Calculated properties

crystal & system & method & remark & result \\
\hline
single gas-phase pair of neutral Zr and Pt atoms & lowest-lying state found, central collision (b = 0), energy in the centre-of-mass frame & scalar-relativistic LDA & not checked against measurements; lacks spin-orbit coupling, which matters here & distance of closest approach (at 1 eV) 1.683 Å; distance of closest approach (at 3 eV) 1.645 Å; distance of closest approach (at 10 eV) 1.547 Å; distance of closest approach (at 30 eV) 1.393 Å; distance of closest approach (at 100 eV) 1.169 Å \\
the gas-phase dissociative ionization e⁻ + CHF2O → COF2 + H⁺ + 2 e⁻ & parent molecule: difluoromethoxy radical & ωB97M-V//ωB97X-D3(BJ) & not checked against measurements & thermochemical threshold energy at 0 K 13.66 eV \\
gas-phase reaction InF2Cl → InF2 + Cl & - & ωB97M-V//PBE0-D3(BJ) & not checked against measurements & bond dissociation enthalpy at 298 K 354.7 kJ/mol; Gibbs energy of reaction at 298 K and 1 bar 316 kJ/mol; Gibbs energy of reaction at 500 K and 1 bar 290 kJ/mol; Gibbs energy of reaction at 700 K and 1 bar 263 kJ/mol \\
Cu_3/(2×1)-O/W(110) (θ_O = 0.5 ML, O at 3-fold hollow sites) & without surface reaction & GGA-PBEsol & the same calculation in r2SCAN+rVV10 missed its lab check & energy of the heaped or upright form less the flat-lying form 0.99 eV \\
perovskite SrHfO3 with 1 Al for Hf and 1 interstitial H in 8 formula units & lowest arrangement found, stress-free, space group P1, pseudocubic axes a ≤ b ≤ c, single domain at 0 K and fixed strain & r2SCAN+rVV10 with PBEsol's Born charges and ε∞ & this method missed its lab check & lowest principal static permittivity 23.0; middle principal static permittivity 24.5; highest principal static permittivity 36.4 \\
rutile TiO2 with 2 Al_Ti and 1 V_O per 16-f.u. cell & lowest arrangement found, (101) film at 0% biaxial strain, space group Fmm2, the ideal rutile cell's axes & DFT-LDA & the same calculation in r2SCAN+rVV10 missed its lab check; functionals give different space groups; for one orientation of the dopants; the cell is polar, so this may be a frozen ferroelectric's response; r2SCAN+rVV10 missed a lab check of how strain shifts anatase's soft mode; undoped rutile TiO2 comes out much too soft & soft-mode frequency along a 84 cm-1; soft-mode frequency along b 84 cm-1; soft-mode frequency along c 56 cm-1; soft-mode share of the ionic permittivity along a 0.38; soft-mode share of the ionic permittivity along b 0.38; soft-mode share of the ionic permittivity along c 0.70 \\
reaction of OH⁻ with GeH(GeH3)F-H (a germanium cluster model) in water that breaks the Ge–H bond & 3 additional explicit water molecules, 1 M etchant, associative mechanism & r2SCAN-D4/SMD//B3LYP-D4 & this method missed its lab check; no saddle was found, so a constrained structure stands in for it & Gibbs energy of the second transition state relative to the separated reactants (Ge-H breaks, 25 °C) 87.7 kJ/mol \\
aqueous cleavage of the Hf-O bond of Hf(OH)3-OAl(OH)2(H2O) (a cluster model of doped or mixed HfO2) by water & hydrolysis in pure H₂O, 3 explicit waters in addition to the reactants & ωB97M-V/SMD//B3LYP-D4 & this method missed its lab check; includes the metal's uptake of water; the metal may hold too few waters; forms with a further bridge, which can be much lower, were left out & electronic energy of the reactant complex relative to the separated reactants -141.8 kJ/mol; electronic energy of the transition state relative to the separated reactants (Hf-O breaks) -83.8 kJ/mol; electronic energy of the product complex relative to the separated reactants -128.1 kJ/mol \\
freestanding (011)-oriented monoclinic ZrO2 (P21/c) thin film with a thickness of 8 cation layers & -3% in-plane biaxial strain, unpassivated & HSE06 on r2SCAN+rVV10 geometries & not checked against measurements; the k-mesh can miss a band edge & ionisation energy (mean of both faces) 7.97 eV; electron affinity (mean of both faces) 2.60 eV; calculated band gap (counting any surface states) 5.4 eV \\
amorphous phase of InGaZnO4 (3 K/ps quench) & Zn atom (bonded to 4 O; 3.20 Å from the defect) at an O vacancy holding one H (charge +1; as H on metal; the missing O was bonded to 2 In and 1 Ga; nearest metals Ga at 1.8 Å, In at 2.0 Å, In at 2.4 Å, Zn at 3.2 Å and Zn at 3.3 Å) & r²SCAN & not checked against measurements; a learned potential made the glass; without the cell's charged background, about 0.2 eV higher per unit of positive charge; with the core hole its sign may differ & initial-state Zn 1s binding-energy shift (relative to its element's mean in the defect-free film) 0.07 eV; initial-state Zn 1s binding-energy shift (relative to the same atom without the defect) 0.01 eV \\
adsorbate-free Ru(0001) against model SiOCH (methylated a-SiO2, 2.8 Si-bound CH3 and 1.4 OH per square nanometre) & initial uptake of tricarbonyl(2,3-dimethylbutadiene)ruthenium after the inhibitor acetic acid (100 Pa; a layer with a one-molecule gap in each cell wherever it stays, which leaves SiOCH with none), precursor gas at 10 Pa & transition-state theory on rev-vdW-DF2//r2SCAN+rVV10 (no better than guessing on published processes) & this method missed its lab check on sticking probabilities; first steps on ideal surfaces, not a film's selectivity; one patch of a glass that a learned potential made; the slab may have a lower form; this approach missed its lab check on selectivity; uptake on Ru(0001) is rough; uptake on SiOCH may be too low & log10 of the uptake rate on Ru(0001) over that on SiOCH (150 °C) -14.4 \\
non-crystalline Si4O5N2 & one N2 molecule, at the minimum-energy site of one simulation cell, centre 2.74 Å from the closest atom of the guest-free glass, closest contact N···O = 2.71 Å & r2SCAN+rVV10 & not checked against measurements; a learned potential made the glass & solution energy (from the free gas, negative if bound) -0.09 eV; zero-point correction to the solution energy 0.04 eV \\